Simulation summary

Y2OsNiGe4 (Amm2) was studied in HSE, where its compression modulus equals 109 GPa.
ScGaAlN₃ (P3m1) was studied in r2SCAN+rVV10, where its atomic volume equals 9.7 Å3/atom.
V3Mo4 (I4/mmm) (-0.75% biaxial strain in the (110) plane) was studied in r²SCAN, where its atomic volume equals 14.5 Å3/atom.
Cu₄Fe₃Ni (P4̄m2) was studied in optB88-vdW (remark: doubtful: it includes the strain energy of another functional's geometry), where its ΔH_f equals 0.13 eV/atom.